We ran DFT (PBEsol) on I$_{Cl}$ in a sheet of TlOCl (1 in 8) (remark: doubtful) and found that its electron affinity is 5.96 eV.